When triclinic C11H13CrNO5S (P-1, no. 2) is calculated with r2SCAN+rVV10, the electrons per atom (filled shells, C 2p) is 2.6, the band centre from the valence band top (filled shells, C 2p) is -5.95 eV, the electrons per atom (filled shells, O 2p) is 4.4, the band centre from the valence band top (filled shells, O 2p) is -6.36 eV, the electrons per atom (filled shells, S 3p) is 3.8 and the band centre from the valence band top (filled shells, S 3p) is -3.76 eV.
When triclinic RbBa(BF4)F2 (P1, no. 1) is calculated with r2SCAN, the computed band gap is 7.23 eV.
When MgCoGe (P4/nmm) is calculated with r2SCAN, the colour CIELAB (L*) is 71, the colour CIELAB (a*) is 0.00, the colour CIELAB (b*) is 5 and the colour CIELAB (C*) is 5.
We ran r2SCAN+U on SrCa7Mn7TiO23 (P1) and found that its elastic constant (C24) is 1.4 GPa, its elastic constant (C25) is 1.2 GPa, its elastic constant (C26) is 1.0 GPa, its elastic constant (C34) is -0.6 GPa, its elastic constant (C35) is 0.8 GPa and its elastic constant (C36) is -10.9 GPa.
We ran r2SCAN on Sr5Si7 (P-62m) and found that its shear modulus is 31.0 GPa, its Young's modulus is 78.0 GPa, its Poisson ratio is 0.26, its density is 3.45 g/cm³, its hydrostatic bulk modulus is 53.3 GPa and its universal anisotropy index is 0.26.
We ran r2SCAN on Ca3Rh2Zn9 (Immm) and found that its bulk modulus is 70 GPa.
When tetragonal HfZr2Ga2 (P4/mbm, no. 127) is calculated with r2SCAN, the site moments (Hf) is 0.26 μB and the site moments (Zr) is 0.14 μB.
We ran r2SCAN on K3InF6 (P21/c) and found that its energy above hull is 0.0 meV/atom, its cohesive energy is 4.02 eV/atom and its density is 3.26 g/cm³.
When FeGa2SnO6 (P1) is calculated with r2SCAN+U, the elastic constant (C11) is 342 GPa, the elastic constant (C12) is 173 GPa, the elastic constant (C13) is 122 GPa, the elastic constant (C22) is 323 GPa, the elastic constant (C23) is 113 GPa and the elastic constant (C33) is 279 GPa.
When triclinic C18H14ClN3O3 (P-1, no. 2) is calculated with r2SCAN+rVV10, the mean electron effective mass is 5.90 m_e.
When rhombohedral Zr3Fe7ZnAl (R3m, no. 160) is calculated with r2SCAN, the states at the Fermi level per eV per atom of its element (Zr 4d) is 0.50, the states at the Fermi level per eV per atom of its element (Fe 3d) is 0.37, the states at the Fermi level per eV per atom of its element (Zn 3d) is 0.027 and the states at the Fermi level per eV per atom of its element (Al 3p) is 0.32.
We ran r2SCAN on monoclinic Ag2CrZr2S6 (P2/c, no. 13) and found that its band centre from the Fermi level (filled shells, S 3p) is -4.38 eV.
When orthorhombic Hf4AlC2 (Cmcm, no. 63) is calculated with r2SCAN, the states at the Fermi level per eV per atom of its element (Hf 5d) is 0.55, the states at the Fermi level per eV per atom of its element (Al 3p) is 0.17 and the states at the Fermi level per eV per atom of its element (C 2p) is 0.10.
When trigonal SrZnIO6 (P312, no. 149) is calculated with r2SCAN, the net spin moment (with spin-orbit coupling) is 1.00 μB per formula unit.
We ran r2SCAN on hexagonal Sc2Fe3Cu (P63/mmc, no. 194) and found that its field gradient Vzz (Sc) is -1.45 ×10²¹ V/m², its field gradient's asymmetry (Sc) is 0.00, its quadrupole coupling size (Sc) is 7.70 MHz, its highest NQR line (Sc) is 1.65 MHz, its field gradient Vzz (Fe) is -4.77 ×10²¹ V/m² and its field gradient's asymmetry (Fe) is 0.34.
When monoclinic Sr4Rh3C5 (C2/m, no. 12) is calculated with r2SCAN, the shear modulus is 28.0 GPa, the Young's modulus is 74.9 GPa, the Poisson ratio is 0.34, the density is 5.23 g/cm³, the hydrostatic bulk modulus is 75.8 GPa and the universal anisotropy index is 3.3.
We ran r2SCAN on tetragonal CaMgAu5 (I-4m2, no. 119) and found that its volume is 19.4 Å³/atom.
We ran r2SCAN on VRhSi (Pnma) and found that its shear modulus is 93.4 GPa, its Young's modulus is 241 GPa, its Poisson ratio is 0.29, its density is 7.32 g/cm³, its hydrostatic bulk modulus is 187 GPa and its universal anisotropy index is 0.50.
We ran r2SCAN on tetragonal MgPd7Sb2 (I4/mmm, no. 139) and found that its interband ε2 (0.5 eV) is 88, its interband ε2 (0.75 eV) is 40, its interband ε2 (1 eV) is 23, its interband ε2 (1.25 eV) is 23, its interband ε2 (1.5 eV) is 28 and its interband ε2 (2 eV) is 19.
We ran r2SCAN on trigonal Ta10Al6B (P-31m, no. 162) and found that its volume is 16.3 Å³/atom.
When monoclinic Mg2Au6Sn (C2/m, no. 12) is calculated with r2SCAN, the permittivity at 633 nm (ε1) is -20 and the permittivity at 633 nm (ε2) is 16.
We ran r2SCAN on orthorhombic IrPdZnIn (Pmmm, no. 47) and found that its shear modulus is 61.6 GPa, its Young's modulus is 166 GPa, its Poisson ratio is 0.35, its density is 12.9 g/cm³, its hydrostatic bulk modulus is 178 GPa and its universal anisotropy index is 2.0.
We ran r2SCAN on hexagonal YMn6GaGe5 (P-6m2, no. 187) and found that its mean Bader basin volume (Y) is 14.5 Å³, its mean Bader basin volume (Mn) is 12.4 Å³, its mean Bader basin volume (Ga) is 15.6 Å³ and its mean Bader basin volume (Ge) is 18.9 Å³.
When tetragonal ordered Y4Sn0.5Ge2.5 (I-4, no. 82) is calculated with r2SCAN, the mean Bader basin volume (Y) is 17.3 Å³, the mean Bader basin volume (Sn) is 39.9 Å³ and the mean Bader basin volume (Ge) is 35.5 Å³.